Calculated properties

Within r2SCAN meta-GGA, the Ti_Si substitutional defect at the (131) twin boundary in C54-type TiSi2 (most stable site, one antisite atom per 0.73 nm², with a the shortest axis and c the longest) is found to have a nearest-neighbour Ti-Si distance of the antisite atom of 2.47 Å, a shortest Ti-Ti bond length at the antisite atom of 2.75 Å, a Bader charge on the Ti antisite atom of 1.12 e, a Hirshfeld magnetic moment of the Ti antisite of 0.00 μB and a volume of the Voronoi cell centered on the antisite Ti atom of 15.0 Å3.

SiHCl2 adsorbate on NiSi2(111), Si-terminated was studied in rev-vdW-DF2, where its nearest-neighbor distance from adsorbate Si to surface Si equals 2.34 Å, its Cl–Si bond distance in the adsorbate equals 2.07 Å and its Si–H bond distance in the adsorbate equals 1.49 Å.

monoclinic (P21/c) HfO2 with N on 6.25% of the anion sites and compensating vacancies on 3.12% of the O sites (stress-free, Hf32O58N4 cell) was studied in DFT-LDA, where its mean static k value at fixed strain equals 17.4, its ε_min^S (static, smallest principal value) equals 15.1, its intermediate principal static κ at fixed strain equals 18.1 and its ε_max^S (static, largest principal value) equals 18.8.

a 2-atom Ni cluster on monolayer WSe2 (lowest form found, unreacted with the surface) was studied in r2SCAN+rVV10 (remark: this method missed its lab check; an atom lies within the surface; the flat form isn't level), where its cluster binding energy per atom vs. separated adatoms on the surface (positive = bound) equals 0.04 eV, its E_(N−1) + E1 − EN (adsorbed clusters and isolated adatom) equals 0.08 eV, its E/atom above the bulk metal equals 2.22 eV and its binding energy per atom relative to free atoms (positive = bound) equals 2.63 eV.

The antiphase boundary on (100) in CuAu [P4/mmm] (with a shift of 1/2[011]) was studied in LDA on r2SCAN geometries (remark: the same calculation in r2SCAN missed its lab check), where its planar fault energy equals 82.2 mJ/m².

The reaction C2H7ClNSi* + H* → C2H8ClNSi at a full inhibitor layer of dichlorodimethylsilane (bound by SiMe2Cl2 + H* → SiC2H6Cl* + HCl; 2.6 per nm²) on amorphous Si3N4 with 4.3 NH2 and 4.3 NH per nm² (1.16 nm² cell) was studied in optB88-vdW//r2SCAN+rVV10 (remark: r2SCAN+rVV10 missed its lab check on layers' densities and losses; its edge-sharing tetrahedra may be unusually reactive; one patch of a glass that a learned potential made; the products lie above the transition state; the slab has a lower form), where its activation barrier equals 2.33 eV.

the aqueous oxidation of the Ge-Si bond of Ge(SiH3)F2-SiH3 (a cluster model of SiGe) by HO2⁻ (3 further explicit waters, etchant at 1 mol/L, multistep oxidation) was studied in r2SCAN-D4/SMD//B3LYP-D4 (remark: this method missed its lab check; ωB97M-V's barriers for Ge and SiGe are far above those from measured etch rates), where its free energy of activation ΔG_act (25 °C, max. rise from reactants or any prior minimum, even off-path) equals 54.4 kJ/mol and its log10 of the reaction rate per bond in 1/s from the Eyring equation at 25 °C with 1 M etchant equals 3.3.

2H-phase WS2 (P63/mmc) with 3.12% Nb-for-W substitution (dopant concentration 5.7×10²⁰ cm⁻³) (layered bulk, ordered array of neutral dopants, undoped r2SCAN+rVV10 cell) was studied in r2SCAN+rVV10 (remark: not checked against measurements), where its mean linear eigenstrain of the cell equals -0.063 %, its strain along the c axis if the cell were allowed to relax equals -0.678 %, its eigenstrain perpendicular to the c axis equals 0.245 %, its Δa/a per unit doping concentration equals -1.09 Å3 and its calculated lattice-strain contribution to the doping-induced band gap change equals -0.038 eV.

Within PBE0-D3(BJ)//ωB97X-D3(BJ), the gas-phase dissociative ionization e⁻ + GeMe(NH2)2 → GeMe(NH2)⁺ + NH2 + 2 e⁻ (remark: not checked against measurements) is found to have a thermochemical onset at 0 K of 9.98 eV.

Within RPBE, OsAl [#221] (remark: not checked against measurements; uses lower magnetic states in which it wasn't relaxed) is found to have an E_f(Schottky) per formula unit, defects at infinite separation of 4.51 eV, an energy to form two complementary antisites, unbound and far apart of 2.05 eV, an Os Frenkel pair formation energy for well-separated defects of 7.10 eV and an Al Frenkel pair formation energy for well-separated defects of 8.69 eV.

Within r2SCAN-D4/SMD//B3LYP-D4, the B(OH)2-OSi(OH)3 + HCl reaction in water (B–O cleavage, borosilicate glass cluster model) (3 extra explicit H2O, [preassociated etchant] = 1 M, associative mechanism) (remark: this method missed its lab check) is found to have a Gibbs energy change ΔG for forming the prereaction complex from the separated reactants at 25 °C of 3.7 kJ/mol, a ΔG_TS1 relative to the sum of the isolated reactants (B–Cl bond making, T = 25 °C) of 74.8 kJ/mol, a relative free energy ΔG of the adduct IM1 at 25 °C (separated reactants taken as zero) of 60.6 kJ/mol, a Gibbs free energy of the second intermediate (adduct) relative to the separated reactants at 25 °C of 80.6 kJ/mol, a free energy of the third transition state (B-O bond breaking) with respect to the isolated reactants at 25 °C of 95.4 kJ/mol and a free energy of the product complex with respect to the isolated reactants at 25 °C of 66.1 kJ/mol.

an orthorhombic (Pca2_1) ZrO2(001) ferroelectric capacitor with Pt(111) electrodes at zero bias (8 cation planes thick, fcc Pt strained to fit the film, abrupt single-domain model, polarization counted from cubic fluorite, planes counted from the interface that the polarization points away from) was studied in r2SCAN+rVV10 (remark: not checked against measurements; the electrode is strained by up to 5.3%; an electrode reconstructed), where its cation–anion polar displacement along the film normal in cation plane 2 equals 0.30 Å, its cation–anion polar displacement along the film normal in cation plane 3 equals 0.31 Å, its cation–anion polar displacement along the film normal in cation plane 4 equals 0.31 Å, its cation–anion polar displacement along the film normal in cation plane 5 equals 0.31 Å, its cation–anion polar displacement along the film normal in cation plane 6 equals 0.32 Å and its cation–anion polar displacement along the film normal in cation plane 7 equals 0.34 Å.